[r²SCAN] Na3Ga(HPO4)(PO4)(OH) [C2/m]: modulus of elasticity in shear = 32 GPa, Young's modulus E = 83 GPa
[r²SCAN] O₃Sr₂Zn [C2/c]: modulus of elasticity in shear = 46 GPa, Young's modulus E = 118 GPa
[r2SCAN+rVV10] CdHgSTe [R3m]: modulus of elasticity in shear = 13 GPa, Young's modulus E = 37 GPa
[r2SCAN+U] MgNi₂O₄ [Pmma]: modulus of elasticity in shear = 92 GPa, Young's modulus E = 230 GPa
[r2SCAN+D4] SbAsOSeS [P21/c]: modulus of elasticity in shear = 13 GPa, Young's modulus E = 32 GPa
[r²SCAN] CrMn₄Si₂ [P4/nmm]: modulus of elasticity in shear = 77 GPa, Young's modulus E = 193 GPa
[r2SCAN+rVV10] SrGe2 [P63mc]: modulus of elasticity in shear = 37 GPa, Young's modulus E = 89 GPa
[r2SCAN+rVV10] CsS₅Se₄ [P1̄]: modulus of elasticity in shear = 6 GPa, Young's modulus E = 16 GPa
[r²SCAN] Co₂FeTl [Cmcm]: modulus of elasticity in shear = 46 GPa, Young's modulus E = 122 GPa
[r2SCAN+rVV10] HgMg₄S₅ [I4/m]: modulus of elasticity in shear = 48 GPa, Young's modulus E = 119 GPa
[r²SCAN] Zr(CO₃)(OH)₂ [P2₁]: modulus of elasticity in shear = 46 GPa, Young's modulus E = 118 GPa
[r²SCAN] AsCo₄Fe₂Si [P4/mmm]: modulus of elasticity in shear = 95 GPa, Young's modulus E = 245 GPa
[r²SCAN] GdMgSn [I4/mmm]: modulus of elasticity in shear = 39 GPa, Young's modulus E = 97 GPa
[r2SCAN+rVV10] IO₆PbY [P3̄1c]: modulus of elasticity in shear = 39 GPa, Young's modulus E = 102 GPa
[r²SCAN] NaS₁₆Ti₉ [P3̄m1]: modulus of elasticity in shear = 26 GPa, Young's modulus E = 64 GPa
[r2SCAN+U] Al₂Na₃O₁₂V₃ [Ia3̄d]: modulus of elasticity in shear = 65 GPa, Young's modulus E = 163 GPa